compound; symmetry; case; functional; remark; result; experiment
Fe3GeS4O; P-6m2; -; GGA-PBE; -; "density ρ 4.163 g/cm^3; mean NN distance 2.223 Å; a-axis length 7.038 Å; c 3.575 Å; mean distance d_avg of the 5 nearest atoms from the Fe site 2.463 Å"; -
NbMo3O8; C2/m; -; GGA-PBEsol; -; "density ρ 6.385 g/cm^3; mean NN distance 1.971 Å; a-axis length 9.823 Å; lattice parameter b 5.482 Å; c 4.915 Å; conventional unit cell angle β 90.14 deg"; -
B2 TiCo; Pm-3m; -; GGA-PBE; doubtful; "density ρ 6.696 g/cm^3; mean NN distance 2.582 Å"; -
CuCl; Fm-3m; -; GGA-PBEsol; -; "density ρ 5.241 g/cm^3; mean NN distance 2.503 Å; a-axis length 5.006 Å; mean distance d_avg of the 6 nearest atoms from the Cu site 2.503 Å"; CuCl (zincblende, F-43m): density 4.136 g/cm³
Li3As; P63/mmc; -; GGA-PBE; -; "density ρ 2.474 g/cm^3; mean NN distance 2.548 Å; a-axis length 4.364 Å; c 7.790 Å; mean distance d_avg of the 11 nearest atoms from the As site 2.705 Å"; density 2.42 g/cm³ (hexagonal, calculated density), a = 4.396 Å (Na3As type)
CuGe2TiO5; P3m1; -; rev-vdW-DF2; -; "density ρ 4.483 g/cm^3; mean NN distance 1.963 Å; a-axis length 3.057 Å; c 15.41 Å; mean distance d_avg of the 6 nearest atoms from the Ti site 1.999 Å"; -
1T-SnSSe; -; -; r2SCAN+D3(BJ); -; "density ρ 5.169 g/cm^3; mean NN distance 2.628 Å; a-axis length 3.743 Å; c 6.084 Å; mean distance d_avg of the 6 nearest atoms from the Sn site 2.642 Å"; -
rock-salt LaP; Fm-3m; -2.4% biaxial strain in the (001) plane; GGA-PBE; -; "density ρ 5.296 g/cm^3; mean NN distance 2.954 Å; minimum first-shell coordination distance d_min of P 2.954 Å; longest P–neighbour distance in the first coordination sphere 3.052 Å; out-of-plane strain normal to (001) 0.829 %"; unstrained LaP (Fm-3m): density 5.22 g/cm³
AlB3N2As2; Pmm2; -; rev-vdW-DF2; -; "density ρ 3.612 g/cm^3; mean NN distance 1.633 Å; a-axis length 3.162 Å; lattice parameter b 6.274 Å; c 5.499 Å; average distance from the As site to its first coordination shell 1.989 Å"; -
CdIn4As4Te; R3m; -; GGA-PBE; -; "density ρ 5.381 g/cm^3; mean NN distance 2.692 Å; a-axis length 4.420 Å; c 54.66 Å; mean distance d_avg of the 4 nearest atoms from the Te site 2.842 Å"; -
CaAl2Si2O8; P-3c1; -; GGA-PBE; -; "density ρ 2.686 g/cm^3; mean NN distance 1.709 Å; a-axis length 5.157 Å; c 14.93 Å; mean distance d_avg of the 4 nearest atoms from the Al site 1.769 Å"; CaAl2Si2O8 (anorthite, triclinic, P-1): density 2.76 g/cm³
MnHg2Ga2; Fmmm; -; GGA-PBEsol; not the ground state; "density ρ 9.999 g/cm^3; mean NN distance 2.504 Å; a-axis length 5.903 Å; lattice parameter b 7.554 Å; c 8.872 Å; mean distance d_avg of the 2 nearest atoms from the Ga site 2.397 Å"; -
BaRu2P2; I4/mmm; -; GGA-PBE; -; "density ρ 6.645 g/cm^3; mean NN distance 2.551 Å; a-axis length 4.056 Å; c 12.19 Å; mean distance d_avg of the 4 nearest atoms from the P site 2.327 Å"; -
NbP; P63/mmc; -; GGA-PBEsol; -; "density ρ 6.502 g/cm^3; mean NN distance 2.491 Å; a-axis length 3.467 Å; c 12.15 Å; mean distance d_avg of the 6 nearest atoms from the Nb site 2.514 Å"; NbP (α): density 6.4 g/cm³ (X-ray)
GeSi2C3; P3m1; -; GGA-PBE; -; "density ρ 4.095 g/cm^3; mean NN distance 1.910 Å; a-axis length 3.158 Å; c 7.739 Å; mean distance d_avg of the 4 nearest atoms from the Ge site 1.970 Å"; -
ErPt2Si2; I4/mmm; -; GGA-PBEsol; -; "density ρ 12.17 g/cm^3; mean NN distance 2.531 Å; a-axis length 4.109 Å; c 9.920 Å; mean distance d_avg of the 16 nearest atoms from the Er site 3.175 Å"; -
ordered MgSe0.5S0.5; P4/mmm; -; GGA-PBEsol; -; "density ρ 3.519 g/cm^3; mean NN distance 2.659 Å; a-axis length 3.764 Å; c 5.317 Å; mean distance d_avg of the 6 nearest atoms from the Mg site 2.660 Å"; -
WTaS4; P-6m2; -; PBE+D3(BJ); -; "density ρ 7.542 g/cm^3; mean NN distance 2.437 Å; a-axis length 3.228 Å; c 12.03 Å; mean distance d_avg of the 6 nearest atoms from the Ta site 2.452 Å"; -
WTeO6; P4cc; -; r²SCAN; -; "density ρ 6.473 g/cm^3; mean NN distance 1.862 Å; a-axis length 5.234 Å; c 7.630 Å; mean distance d_avg of the 5 nearest atoms from the Te site 1.891 Å"; -
ZrSnS4; C2/m; -; PBE+D3(BJ); -; "density ρ 4.180 g/cm^3; mean NN distance 2.558 Å; a-axis length 13.06 Å; lattice parameter b 3.641 Å; c 6.398 Å; conventional unit cell angle β 118.0 deg"; -
Cd2GeSiO6; R3; -; r²SCAN; -; "density ρ 6.465 g/cm^3; mean NN distance 1.891 Å; a-axis length 5.000 Å; c 15.01 Å; mean distance d_avg of the 3 nearest atoms from the Cd site 2.185 Å"; -
In2GaPSb2; Imm2; -; GGA-PBEsol; -; "density ρ 5.417 g/cm^3; mean NN distance 2.625 Å; a-axis length 4.334 Å; lattice parameter b 4.368 Å; c 18.59 Å; mean distance d_avg of the 4 nearest atoms from the Ga site 2.564 Å"; -
Co3NiGeSi3; R3; -; GGA-PBE; -; "density ρ 7.147 g/cm^3; mean NN distance 2.335 Å; a-axis length 6.342 Å; c 7.852 Å; mean distance d_avg of the 13 nearest atoms from the Ni site 2.574 Å"; -
L10 TiGa; P4/mmm; -; GGA-PBE; -; "density ρ 6.191 g/cm^3; mean NN distance 2.814 Å; a-axis length 2.816 Å; c 3.976 Å; mean distance d_avg of the 12 nearest atoms from the Ga site 2.815 Å"; -
CuZnO2; Ima2; -; GGA-PBE; -; "density ρ 5.561 g/cm^3; mean NN distance 1.961 Å; a-axis length 6.492 Å; lattice parameter b 6.508 Å; c 9.099 Å"; -
CSi3; P3m1; -; GGA-PBE; -; "density ρ 2.690 g/cm^3; mean NN distance 2.034 Å; a-axis length 3.409 Å; c 5.904 Å; mean distance d_avg of the 4 nearest atoms from the C site 2.013 Å"; -
fluorite-type CoSi2; Fm-3m; biaxial ε_∥ = -1%, (001) plane; GGA-PBEsol; -; "density ρ 5.099 g/cm^3; mean NN distance 2.301 Å; minimum first-shell coordination distance d_min of Co 2.301 Å; longest Co–neighbour distance in the first coordination sphere 2.301 Å; out-of-plane strain normal to (001) 1.249 %"; unstrained CoSi2 (cubic, Fm-3m): density 4.94 g/cm³ (theoretical density)
CaSn2O3; P4/nmm; -; rev-vdW-DF2; -; "density ρ 5.327 g/cm^3; mean NN distance 2.250 Å; a-axis length 4.021 Å; c 12.55 Å; mean distance d_avg of the 4 nearest atoms from the Ca site 2.204 Å"; -
Al4Te2SeS; P3m1; -; PBE+D3(BJ); -; "density ρ 3.701 g/cm^3; mean NN distance 2.517 Å; a-axis length 3.857 Å; c 16.52 Å; mean distance d_avg of the 4 nearest atoms from the Al site 2.541 Å"; -
CaSn2AsBi; P3m1; -; GGA-PBEsol; -; "density ρ 6.215 g/cm^3; mean NN distance 2.967 Å; a-axis length 5.148 Å; c 6.535 Å; average distance from the Sn site to its first coordination shell 3.119 Å"; -
MgFeO2; R-3m; -; GGA-PBEsol; -; "density ρ 4.950 g/cm^3; mean NN distance 2.094 Å; a-axis length 2.950 Å; c 14.97 Å; mean distance d_avg of the 6 nearest atoms from the Fe site 2.147 Å"; -
PtNiCuAl3; P3m1; -; GGA-PBEsol; -; "density ρ 8.479 g/cm^3; mean NN distance 2.520 Å; a-axis length 4.183 Å; c 5.147 Å; mean distance d_avg of the 14 nearest atoms from the Pt site 2.747 Å"; -